- hexagonal niobium ditelluride (P6$_{3}$/mmc), free-standing 2D crystal, 1-layer slab: OFR2 electron work function 4.61 eV
- fcc zirconium (110) surface, 14.2-Å-thick slab: HISS electron work function 3.14 eV; vs experiment: Zr (P63/mmc): work function 3.93 eV (mean of literature values)
- tetragonal Ti$_{2}$Bi (100) surface (I4/mmm), 4.1-Å-thick slab: BEEF-vdW (remark: doubtful: the cells may differ in a second way, such as a distortion that only some of them made, so their differences needn't come from the stated change) electron work function 4.02 eV
- orthorhombic Mg$_{3}$Gd$_{2}$Ni$_{2}$ (110) surface (Cmmm), 11.4-Å-thick slab: HISS electron work function 3.38 eV
- VW8 (I4/mmm), (110) surface, 6.6 Å film: PBEsol electron work function 4.96 eV
- tetragonal LaZnRhGe$_{2}$ (100) surface (I-4m2), 4.2-Å-thick slab: BEEF-vdW electron work function 3.85 eV
- monoclinic Y$_{4}$CoAg (010) surface (C2/c), 12.1-Å-thick slab: r²SCAN electron work function 3.21 eV
- YMnFeGe$_{2}$, slab cut parallel to the (100) plane, ~8 Å thick, outermost Mn replaced by Cr: PBEsol electron work function 4.17 eV
- orthorhombic TaW$_{2}$Mo (010) surface (Imm2), 6.7-Å-thick slab: HSE06 electron work function 4.89 eV
- LaCuIn$_{2}$, slab cut parallel to the (001) plane, ~11 Å thick, indexed on the ordered crystal's axes: r²SCAN electron work function 4.08 eV
- orthorhombic Sc$_{6}$Ir$_{5}$Pt (010) surface (Cmmm), 13.3-Å-thick slab: r2SCAN+SOC electron work function 4.03 eV
- hexagonal Sc$_{2}$SbSe (11-20) surface (P-6m2), 9.8-Å-thick slab: PBEsol electron work function 3.93 eV
- Au5Cu (P4/mmm), (110) surface, 6.1 Å film: r²SCAN electron work function 5.06 eV
- orthorhombic Zr$_{2}$Zn$_{3}$ (001) surface (Cmcm), 6.3-Å-thick slab: LDA electron work function 3.49 eV
- monoclinic SrRh$_{2}$As$_{2}$ (001) surface (P2$_{1}$/c), 12.6-Å-thick slab: PBEsol electron work function 4.14 eV
- HgBi2 (P-3m1), (10-10) surface, 11.7 Å film: rVV10 electron work function 4.35 eV